Computed values

We ran RPBE + transition-state theory with a kT/h prefactor on a regular Al-O bond near the interface of Al2O3 on GaN(0001) (1.6 Å into the amorphous Al2O3 from interface 1, the Ga face, (0001), of GaN against Al2O3, total charge 0, reaction: among the atoms of Al-O + HF, a step that breaks O-Al, Al-O and O-Al and forms Ga-O, O-Al, O-Al, O-Al, Al-O and Al-F) (remark: one path at one site in one model; a more direct path may be much lower; not checked against measurements) and found that its log10 of the forward rate per second (at 125 °C) is 1.5, its log10 of the forward rate per second (at 400 °C) is 6.4, its log10 of the reverse rate per second (at 125 °C) is -0.4 and its log10 of the reverse rate per second (at 400 °C) is 5.3.
We ran r2SCAN ΔSCF on r2SCAN+rVV10 geometries on a C atom (in C8H10ORu; bonded to O and Ru, and to 2 Ru of the surface) of reacted RuCpEt(CO)2 (split into C8H10ORu (on Ru) and CO (on Ru)) on bare (0001)-oriented ruthenium surface (at a coverage of 0.99/nm²) (remark: its lab check passed, but had no case like this; other products may be lower) and found that its core-level C 1s binding energy (from the Fermi level, calibrated to one measured line) is 285.58 eV.
When a tungsten atom occupying a boron lattice site in h-BN is calculated with r2SCAN+rVV10 (remark: the spin is unsure), the unpaired electrons (charge +2) is 1, the unpaired electrons (charge +1) is 2, the unpaired electrons (charge 0) is 1, the unpaired electrons (charge -1) is 0.0, the unpaired electrons (charge -2) is 1 and the local moment on the W atom (charge +2, in its PAW sphere) is 0.80 μB.
When N on Si's site near the interface of SiO2 on Si(001) (2.8 angstroms inside the silicon from interface 1) is calculated with HISS (remark: one site in one model; shallow levels aren't counted; includes a wider rearrangement of the stack), the stable charge with the Fermi level at the VBM of Si is 1 e and the stable charge with the Fermi level at the CBM of Si is -1 e.